compound, symmetry, system, theory, remark, result
Ag7GeS6, P213, "element: Ag, temperature: 600, vacancies: 0", "PET-MAD corrected by r2SCAN, by classical dynamics", -, "log tracer diffusion coefficient of Ag (or its upper limit) at 600 K in the perfect crystal -4.87 log₁₀ of cm²/s; activation energy of Ag's diffusion in the perfect crystal, in dynamics under a potential corrected by DFT 0.14 eV"
β-silver(I) telluride, P21/c, "element: Ag, temperature: 600, vacancies: 0", "PET-MAD corrected by r2SCAN+rVV10, by classical dynamics", -, "log tracer diffusion coefficient of Ag (or its upper limit) at 600 K in the perfect crystal -4.72 log₁₀ of cm²/s; log10 of Ag's ionic conductivity (or its upper limit) at 600 K in the perfect crystal, in dynamics under a potential corrected by DFT 0.36 S/cm; activation energy of Ag's diffusion in the perfect crystal, in dynamics under a potential corrected by DFT 0.11 eV"
AgNb3Se6, Cmc21, "element: Ag, temperature: 600, vacancies: 0", "PET-OMat corrected by r2SCAN, by classical dynamics", -, "log tracer diffusion coefficient of Ag (or its upper limit) at 600 K in the perfect crystal -4.86 log₁₀ of cm²/s; activation energy of Ag's diffusion in the perfect crystal, in dynamics under a potential corrected by DFT 0.24 eV"
AgSbO3, Fd-3m, "element: Ag, temperature: 600, vacancies: 0", "PET-MAD corrected by r2SCAN, by classical dynamics", an upper limit, "log tracer diffusion coefficient of Ag (or its upper limit) at 600 K in the perfect crystal -8.11 log₁₀ of cm²/s; log10 of Ag's ionic conductivity (or its upper limit) at 600 K in the perfect crystal, in dynamics under a potential corrected by DFT -3.45 S/cm"
AgScTe2 (silver scandium telluride), P3m1, "element: Ag, temperature: 600, vacancies: 0", "PET-MAD corrected by r2SCAN+rVV10, by classical dynamics", -, "log tracer diffusion coefficient of Ag (or its upper limit) at 600 K in the perfect crystal -5.95 log₁₀ of cm²/s; log10 of Ag's ionic conductivity (or its upper limit) at 600 K in the perfect crystal, in dynamics under a potential corrected by DFT -1.33 S/cm; activation energy of Ag's diffusion in the perfect crystal, in dynamics under a potential corrected by DFT 0.43 eV"
Ag3VO4, I-42m, -, "PET-MAD corrected by r2SCAN, by classical dynamics", an upper limit, "log tracer diffusion coefficient of Ag (or its upper limit) at 600 K in the perfect crystal -8.13 log₁₀ of cm²/s; log10 of Ag's ionic conductivity (or its upper limit) at 600 K in the perfect crystal, in dynamics under a potential corrected by DFT -3.25 S/cm"
Ag2CdSnS4 (silver cadmium tin sulfide), Pm, -, "PET-MAD corrected by r2SCAN+rVV10, by classical dynamics", an upper limit, log tracer diffusion coefficient of Ag (or its upper limit) at 600 K in the perfect crystal -8.39 log₁₀ of cm²/s